DFT results

InAl5As6 (C2) was studied in HSEsol (remark: doubtful), where its average electron effective mass equals 0.31 m_e.